First-principles data

cubic GeLi₂Mg (F4̄3m) was studied in DFT-r2SCAN, where its theoretical density equals 2.80 g/cm^3 and its cohesive energy (E_coh) equals 2.56 eV/atom.